DFT results

In4NP2As (space group Cm) by MACE-MPA-0 (machine-learned potential) => lowest optical phonon at the zone centre (negative if imaginary) 52.90 cm⁻¹
TiV3C2P2 (space group P3m1) by vdW-DF-cx => volume 11.3 Å³/atom